crystal  symmetry  measured  functional  result
matlockite-type BaBrF  P4/nmm  density 4.96 g/cm³ (291 K), bulk modulus 38 GPa  r2SCAN+rVV10  shear modulus μ 20.7 GPa; Young's modulus E 53.8 GPa; Poisson's ratio ν 0.30; density 5.25 g/cm^3; inverse volume compressibility 44.9 GPa; Ranganathan–Ostoja-Starzewski anisotropy index 0.40
AgIBr₂  C2/m  -  HSE  theoretical direct band gap 1.39 eV; theoretical Eg^SOC 1.31 eV; theoretical smallest direct gap including spin–orbit coupling (SOC) 1.36 eV
KTiVCl₆  C2/c  -  r2SCAN+U+rVV10  K 3p PDOS per atom integrated over occupied states 6.0; mean energy of the filled potassium 3p states measured from the valence band edge -13.24 eV; Ti 3d PDOS per atom integrated over occupied states 2.4; mean energy of the filled titanium 3d states measured from the valence band edge -3.02 eV; V 3d PDOS per atom integrated over occupied states 3.6; mean energy of the filled vanadium 3d states measured from the valence band edge -0.85 eV
RhPt₂Au  R3̄m  -  r²SCAN  site-averaged Rh spin moment (incl. induced contributions) 1.22 μ_B; site-averaged Pt spin moment (incl. induced contributions) 0.36 μ_B
Ta2Mn2Ir2GaAl  P-4m2  -  r²SCAN  K0 254 GPa
YRh₃In₂  P3̄m1  -  r²SCAN  Bader volume averaged over Y sites 13.2 Å³; Bader volume averaged over Rh sites 19.7 Å³; Bader volume averaged over In sites 16.2 Å³
Na2SmYTe4  P2/m  -  r2SCAN+rVV10 shifted to the HSE06 gap  static index of refraction (electronic only) 2.63; high-frequency dielectric constant 6.90; index of refraction at 589 nm 2.99; optical birefringence (λ → ∞) 0.169; Δn(589 nm) 0.317; optical absorption edge at 1 μm⁻¹ (direct transitions only) 2.76 eV
MgIn₂P₂  P6₃/mmc  -  r²SCAN  stiffness coefficient c11 117 GPa; stiffness coefficient c12 38.4 GPa; stiffness coefficient c13 31.6 GPa; stiffness coefficient c33 133 GPa; stiffness coefficient c44 26.7 GPa
MgCo₂Ga  P4/mmm  -  r²SCAN  Bader volume averaged over Mg sites 5.3 Å³; Bader volume averaged over Co sites 17.0 Å³; Bader volume averaged over Ga sites 13.1 Å³
Ni₄Cu₃Ga₂  P3̄m1  -  r²SCAN  nearest-neighbour Cu–Cu distance 2.42 Å; nearest-neighbour Ni–Cu distance 2.43 Å; nearest-neighbour Ni–Ga distance 2.44 Å
Na2C6O4Br2·4H2O  P-1  -  r2SCAN+rVV10  hole effective mass at 20° from the c axis 0.90 m_0; effective mass of holes at 2° to the a-axis 7.7 m_0
Fe₂Co₄Zn₂C  I4/mmm  -  r²SCAN  N(EF) 0.26 per eV per atom
Ca₉Y₃Co₄O₂₄  P1  -  r2SCAN+U  effective mass of electrons in the [11̄0] direction 3.4 m_0
LaPtAuGa₂  P4/nmm  -  r²SCAN  maximum ρλ over the transport axes 81.6 ×10⁻¹⁶ Ω m²
Na₂AgScF₆  R3  -  r²SCAN  me* (DOS) 0.66 m_0; NC (300 K) 1.4e+19 cm^-3; CB1–CB2 separation 1.54 eV; mh* 31 m_0; mh* (DOS) 34 m_0; effective density of states in the valence band at room temperature 4.9e+21 cm^-3
Li3Sr2C6O6N6F  P63/m  -  r2SCAN shifted to the HSE06 gap  static index of refraction (electronic only) 1.79; high-frequency dielectric constant 3.22; index of refraction at 589 nm 1.82; optical birefringence (λ → ∞) 0.309; Δn(589 nm) 0.334; constringence 37